Calculated properties

thermal atomic layer deposition of CoSi from Co(CH2CHCH2)(CO)3, followed by Si2Cl6 and then H2, on the mixed Co/Si-terminated CoSi(100) surface, doses: 10 Pa for 2 s then 100 Pa for 10 s then 100 Pa for 10 s, with 5 s purges; a mean-field microkinetic model on RPBE//rev-vdW-DF2 (worse than guessing on published processes) (remark: this model missed its lab check; growth from the precursor alone may be false; the model has no sink for the precursor's carbon, so any that stays limits growth; self-limited growth, off the film's composition; not yet steady); net areal density of Co atoms added per cycle at 200 °C 0.27 atoms/nm²; net areal density of Si atoms added per cycle at 200 °C 0.12 atoms/nm²
thermal ALD of CoSi2 on Si-terminated CoSi2(111) from CoCl2, then SiHCl3, then H2, doses: 10 Pa for 2 s then 100 Pa for 10 s then 100 Pa for 10 s, with 5 s purges; a mean-field microkinetic model on RPBE//rev-vdW-DF2 (worse than guessing on published processes) (remark: this model missed its lab check; growth from the precursor alone may be false; some by-products' volatility is assumed; saturation is unsure, as dense layers rebuild the surface; no growth of CoSi2; that may be false, as this functional puts deposition too far uphill; not yet steady); net areal density of Co atoms added per cycle at 100 °C 0.00 atoms/nm²; net areal density of Si atoms added per cycle at 100 °C 0.00 atoms/nm²